{"compound": "melt-quenched amorphous InGaZnO4 (quench rate 3 K/ps)", "system": "O atom (bonded to 1 In and 2 Ga; 2.98 Å from the defect) at an O vacancy with one H 3.7 Å away (charge -1; as H on metal; the missing O was bonded to 1 In, 1 Ga and 2 Zn; the metals nearest to the vacant site are Ga at 1.2 Å, Ga at 1.7 Å, Ga at 2.8 Å, Zn at 3.0 Å and In at 3.3 Å)", "method": "LAK on r²SCAN geometries", "remark": "such values missed their lab check; a learned potential made the glass; it may ionize in a larger cell; metals trap two of the electrons, and in HSE06 such forms are almost never as stable as charge +1", "quadrupole coupling C_Q of ¹⁷O [MHz]": 3.76}
{"compound": "amorphous ternary oxide containing indium and gallium in a mole ratio of 1 to 5", "system": "O atom (bonded to 3 Ga; 2.82 Å from the defect) at an O vacancy (charge +2; the missing O was bonded to 1 In and 2 Ga; nearest metals In at 1.9 Å, Ga at 2.0 Å, Ga at 2.6 Å, Ga at 2.7 Å and In at 3.3 Å)", "method": "HSE06 on r²SCAN geometries", "remark": "such values missed their lab check; a learned potential made the glass; includes a lasting rearrangement of the glass", "quadrupole coupling C_Q of ¹⁷O [MHz]": 5.48}